When a neutral Ta-on-W antisite defect (14-fold site) in HfTa₅W₆ in C2/m (cell size N_atoms = 24) is calculated with DFT (r2SCAN), the density of states within about 0.4 eV of the Fermi level is 0.879 states/eV per atom.